DFT results

| formula | space group | method | remark | energy relative to the composition-weighted average of BeZn3Se4 and BeCd3Se4 in their P-43m forms [meV atom⁻¹] |
|---|---|---|---|---|
| tetragonal Cd2ZnBeSe4 | P-42m | GGA-PBEsol | doubtful: the cell and its end members may not have kept one structure | 10.89 |